Calculated properties

Task: estimate the r2SCAN result for cubic ordered Mg0.125Zn0.875Se (No. 216).
Answer: largest longitudinal e 0.04 C/m², largest longitudinal d 0.5 pC/N, largest shear d 0.8 pC/N, size of hydrostatic d 0.0 pC/N, largest longitudinal g 5.9 mV m/N and largest thickness coupling k2 0.0 %

Task: estimate the r2SCAN result for monoclinic BaSn(PO4)2 (No. 12).
Answer: electron Frohlich coupling 4.01, electron polaron binding 183 meV, electron polaron mass 1.7 m_e and mean longitudinal polar phonon 43 meV